Simulation summary

| crystal | case | functional | remark | Mo 3d5/2 BE (vs. E_F, one-point calibration to experiment) [eV] | molybdenum 3d5/2 core-electron binding energy shift (ΔCEBE) from the same level in the substrate [eV] |
|---|---|---|---|---|---|
| uncovered (110) face of molybdenum | surface Mo atom (bonded to 10 Mo, and to C of the adsorbate; level with the adsorbate-free surface's top heavy atom; one of 2 alike) beside the adsorbed product of the step ZnEt2 → ZnEt* + Et*, adsorbed at a surface density of 0.89 × 10¹⁴ per cm² | RPBE ΔSCF on r2SCAN+rVV10 geometries | its lab check passed, but had no case like this; the product may have lower forms | 227.73 | -0.17 |